Simulation summary

Calculations on Ca4MgN6Si2 (space group #70) with r2SCAN meta-GGA yield a static dielectric constant of 24.9. With r2SCAN meta-GGA, we obtain for Cu4Ru5Ti6 (space group #139) a √⟨v_F²⟩ of 4.10 10⁵ m/s and an intermediate plasma frequency ωp normalized to the smallest ωp of 2.3.